r2SCAN+rVV10 predicts that the ligand transfer F* + ZrCl4 → Cl* + ZrFCl3, which hands Cl to a top Li atom (originally bonded to 5 F) on LiF surface with (100) orientation (surface unit cell of 1.18 nm²) has a r(Cl–Li) for the newly formed bond, product of 2.37 angstrom.